DFT results

Q: What does LAK give for wurtzite GeC (remark: doubtful: it includes the strain energy of another functional's geometry)?
A: The energy relative to the R3m structure is 4.87 meV/atom.

Q: What does RPA@r2SCAN give for AlTe (space group F4̄3m)?
A: The energy relative to the R3m structure is 619.9 meV/atom.